DFT results

trichromium silicide [Fm-3m, No. 225], in the unit cell of Co3Si; DFT-r2SCAN (remark: doubtful); N(E) within ~0.2 eV of E_F 0.381 states/eV per atom; average v_F 3.513 10⁵ m/s; spin polarization near E_F -85.24 %; largest single-site spin moment (m_max) 1.582 μ_B
Cu1 Mg1 Ti1 Zn1 [F-43m, No. 216]; DFT-HSE06; N(E) within ~0.2 eV of E_F 0.404 states/eV per atom; average v_F 5.750 10⁵ m/s
Mo1 Pt2 [Immm, No. 71], (100)-plane biaxial strain: +1.6%; DFT-r2SCAN; N(E) within ~0.2 eV of E_F 0.617 states/eV per atom; average v_F 5.254 10⁵ m/s; energy difference ΔE with respect to the unstrained lattice 13.20 meV/atom; mean in-plane normal stress in the tension-positive convention 8.594 GPa
Cu1 Hf1 Ni2 [I-4m2, No. 119]; DFT-HSE06; N(E) within ~0.2 eV of E_F 0.205 states/eV per atom; average v_F 7.826 10⁵ m/s
Au5 Sn1 [C2, No. 5]; DFT-r2SCAN; N(E) within ~0.2 eV of E_F 0.272 states/eV per atom
Ba1 Cu1 Ga1 Pd1 [R3m, No. 160], +3% (0001) biaxial strain, out-of-plane dimension fixed; AM05; N(E) within ~0.2 eV of E_F 0.603 states/eV per atom; average v_F 5.010 10⁵ m/s; energy difference ΔE with respect to the unstrained lattice 20.96 meV/atom; mean in-plane normal stress in the tension-positive convention 4.751 GPa
Ga1 Ni6 Ta1 [P-6m2, No. 187]; DFT-PBEsol; N(E) within ~0.2 eV of E_F 0.440 states/eV per atom; isotropic shear modulus μ (Hill approximation) 86.35 GPa; E_Hill 229.8 GPa; C11 364.0 GPa; C12 168.5 GPa; C13 143.2 GPa
Ag1 Ni4 Zr1 [F-43m, No. 216], (001)-plane biaxial strain: +2.4%; MVS; N(E) within ~0.2 eV of E_F 0.700 states/eV per atom
Fe1 Ga1 [Pm-3m, No. 221]; r2SCAN+SOC; N(E) within ~0.2 eV of E_F 0.999 states/eV per atom; largest single-site spin moment (m_max) 2.424 μ_B; max. abs. orbital moment on a single atom 0.079 μ_B
Nb1 Ta1 V1 W1 [F-43m, No. 216]; mBEEF; N(E) within ~0.2 eV of E_F 1.132 states/eV per atom; average v_F 5.208 10⁵ m/s
Ca1 Mg3 [Fm-3m, No. 225]; DFT-HSE06; N(E) within ~0.2 eV of E_F 0.466 states/eV per atom; average v_F 8.121 10⁵ m/s
In1 Pb1 Sb2 [R-3m, No. 166]; DFT-PBEsol; N(E) within ~0.2 eV of E_F 0.567 states/eV per atom; average v_F 9.264 10⁵ m/s; isotropic shear modulus μ (Hill approximation) 19.31 GPa; E_Hill 51.77 GPa; C11 80.18 GPa; C12 33.94 GPa